Simulation summary

Pd4Au3Al2 [C2/m] / r²SCAN / resistivity times mean free path along worst axis: 19.7 ×10⁻¹⁶ Ω m²
Ca3Cu6Ga5 [Immm] / r²SCAN / resistivity times mean free path along worst axis: 17.8 ×10⁻¹⁶ Ω m²
Mg2MnAu8 [C2/m] / r²SCAN / resistivity times mean free path along worst axis: 15.6 ×10⁻¹⁶ Ω m² / spin polarisation of current: 26 %
SrGa7 [No. 12] / r²SCAN / resistivity times mean free path along worst axis: 49.5 ×10⁻¹⁶ Ω m²
Ag5AuSn [No. 15] / r²SCAN / resistivity times mean free path along worst axis: 17.4 ×10⁻¹⁶ Ω m²
MoGa2 [No. 63] / r²SCAN / resistivity times mean free path along worst axis: 42.8 ×10⁻¹⁶ Ω m²
Ba2AuIn7 [No. 99] / r²SCAN / resistivity times mean free path along worst axis: 41.6 ×10⁻¹⁶ Ω m²
LaMg6In4 [No. 187] / r²SCAN / resistivity times mean free path along worst axis: 27.7 ×10⁻¹⁶ Ω m²
Ca2Mg3Zn [No. 166] / r²SCAN / resistivity times mean free path along worst axis: 13.2 ×10⁻¹⁶ Ω m²
Sr2LaPd4Ge4 [Immm] / r²SCAN / resistivity times mean free path along worst axis: 52.9 ×10⁻¹⁶ Ω m²
Ti4PdC2 [No. 63] / r²SCAN / resistivity times mean free path along worst axis: 40.1 ×10⁻¹⁶ Ω m²
Au5Bi2Sb2 [No. 12] / r2SCAN+rVV10 / resistivity times mean free path along worst axis: 22.9 ×10⁻¹⁶ Ω m²
Cr2NiRh2 [No. 12] / r²SCAN / resistivity times mean free path along worst axis: 21.5 ×10⁻¹⁶ Ω m²
La6CuIn2 [P-62m] / r²SCAN / resistivity times mean free path along worst axis: 61.9 ×10⁻¹⁶ Ω m²
Ba3CuAu3 [Imm2] / r²SCAN / resistivity times mean free path along worst axis: 27.1 ×10⁻¹⁶ Ω m²
MnPd2Au2 [No. 12] / r²SCAN / resistivity times mean free path along worst axis: 23.0 ×10⁻¹⁶ Ω m²
Y3Cu4Zn4 [No. 71] / r²SCAN / resistivity times mean free path along worst axis: 17.4 ×10⁻¹⁶ Ω m²
Sc2ZrNi3Al3 [Amm2] / r²SCAN / resistivity times mean free path along worst axis: 25.3 ×10⁻¹⁶ Ω m²
NiSn2 [No. 64] / r²SCAN / resistivity times mean free path along worst axis: 21.4 ×10⁻¹⁶ Ω m²
VFe2Pd6 [No. 12] / r²SCAN / resistivity times mean free path along worst axis: 15.6 ×10⁻¹⁶ Ω m² / spin polarisation of current: 48 %
Zn2Ga3Al [No. 65] / r²SCAN / resistivity times mean free path along worst axis: 6.25 ×10⁻¹⁶ Ω m²
V5S4 [No. 87] / r²SCAN / resistivity times mean free path along worst axis: 94.2 ×10⁻¹⁶ Ω m²
Ca3GaAl [No. 63] / r²SCAN / resistivity times mean free path along worst axis: 18.2 ×10⁻¹⁶ Ω m²
Cr2Pt9Sb [No. 123] / r²SCAN / resistivity times mean free path along worst axis: 19.4 ×10⁻¹⁶ Ω m² / spin polarisation of current: 24 %
ErRhIn [No. 189] / r²SCAN / resistivity times mean free path along worst axis: 25.3 ×10⁻¹⁶ Ω m²
BaPd3In [No. 74] / r²SCAN / resistivity times mean free path along worst axis: 34.8 ×10⁻¹⁶ Ω m²
ZrInAl2 [No. 123] / r²SCAN / resistivity times mean free path along worst axis: 10.3 ×10⁻¹⁶ Ω m²
Mg4Pd2PtAu [No. 166] / r²SCAN / resistivity times mean free path along worst axis: 9.71 ×10⁻¹⁶ Ω m²
NbNi2Ir [No. 59] / r²SCAN / resistivity times mean free path along worst axis: 26.6 ×10⁻¹⁶ Ω m²
BaCoAm2S5 [No. 140] / r²SCAN / resistivity times mean free path along worst axis: 126 ×10⁻¹⁶ Ω m² / spin polarisation of current: 100 %
ScZr [Pnma] / r²SCAN / resistivity times mean free path along worst axis: 26.5 ×10⁻¹⁶ Ω m²
MgCo6As4 [No. 187] / r²SCAN / resistivity times mean free path along worst axis: 138 ×10⁻¹⁶ Ω m²